crystal  space group  system  method  remark  defect formation energy [eV]
ZnAl4O7  C2/c  neutral Zn-on-Al antisite (site 2 of 2), 48-atom cell, from the pure elements  DFT (LDA)  doubtful: it includes the strain energy of another functional's geometry  6.5
SnPd₂BaSb  P4/nmm  neutral Sn-site vacancy, 30-atom cell, μi = μi(pure element)  PET-MAD-S 1.6 (machine-learned potential)  -  1.8
GaIn₅Se₄S₂  P3m1  neutral S-site vacancy (site 2 of 2), 36-atom cell, μi = μi(pure element)  DFT (LDA)  doubtful: it includes the strain energy of another functional's geometry  2.8
TiMoAlC  P63mc  neutral C-on-Al antisite, 32-atom cell, from the pure elements  DFT-HSE06  doubtful: it includes the strain energy of another functional's geometry  4.9
Al₆CuIr  P4/mmm  neutral Ir-site vacancy, 32-atom cell, μi = μi(pure element)  PET-OMat-S (machine-learned potential)  -  2.2
Mo₃ZrS₆Te₂  P3m1  neutral Mo-site vacancy (site 3 of 3), 36-atom cell, μi = μi(pure element)  rev-vdW-DF2  -  3.7
Zn₄HgS₅  I4̄  neutral native Zn interstitial, 40-atom cell, μi = μi(pure element)  DFT-r2SCAN  -  2.4
Ga₁₀NiCoSc₂  P4/mmm  neutral Ga-site vacancy (next to 8 Ga and 4 Sc), 28-atom cell, μi = μi(pure element)  TM  doubtful: it includes the strain energy of another functional's geometry  1.5
Ti2PtNiAl2  P-6m2  neutral Ti-on-Pt antisite, 36-atom cell, from the pure elements  TM  doubtful: it includes the strain energy of another functional's geometry  2.0
FeYGe₂  R3̄m  neutral Y-site vacancy, 32-atom cell, μi = μi(pure element)  PET-OMat-S (machine-learned potential)  not the ground state  3.2
ZnCaSrPAs  Cmc2₁  neutral P-site vacancy, 30-atom cell, μi = μi(pure element)  AM05  doubtful: it includes the strain energy of another functional's geometry  3.8
Al₂CdS₃Se  P1  neutral S-on-Se antisite defect, 35-atom cell, μi = μi(pure element)  BLYP  doubtful: it includes the strain energy of another functional's geometry  -0.4